[rev-vdW-DF2] Mo(acac)3(ads) → Mo(CH3C(O)CC(CH3)O)(acac)2(ads) + H(ads) on CH3-precovered Mo(110) (4.6 CH3/nm²), 1.75 nm² cell, acac: acetylacetonate (remark: this method missed its lab check on clean surfaces' barriers; any barrier to entering the layer is left out): energy of the transition state relative to the gas-phase reactant = -2.81 eV
[optB88-vdW//rev-vdW-DF2] reaction Ru(hfac)2(CO)2* → Ru(hfac)(CO)2* + hfac* on Ru(0001) precovered with 3.8 NH per nm², 1.59 nm² cell, hfac: hexafluoroacetylacetonate (remark: the same calculation in rev-vdW-DF2 missed its lab check on clean surfaces' barriers; any barrier to entering the layer is left out; DFT didn't follow the whole path): energy of the transition state relative to the gas-phase reactant = -2.19 eV
[r2SCAN+rVV10//rev-vdW-DF2] dissociation of adsorbed Ir(CH2CHCH2)(CO)3 into adsorbed Ir(CH2CHCH)(CO)3 and H on NH-precovered Ir(111) (5.6 NH per nm²), 1.61 nm² surface supercell (remark: the same calculation in rev-vdW-DF2 missed its lab check on clean surfaces' barriers; the layer has a lower arrangement that the search missed; the barrier may be far too high, as the path may not begin at the reactant's lowest pose; the layer rearranges into a higher form than its reference, and a lower one may exist; the search may have missed a lower arrangement of the layer): energy of the transition state relative to the gas-phase reactant = -2.76 eV
[RPBE//rev-vdW-DF2] dissociation of adsorbed RhCl(PF3)2 into adsorbed Rh(PF3)2 and Cl on CH3-precovered Rh(111) (6.4 CH3 per nm²), 1.57 nm² surface supercell (remark: the saddle has no imaginary mode on a rigid slab; any barrier to entering the layer is left out): energy of the transition state relative to the gas-phase reactant = -0.26 eV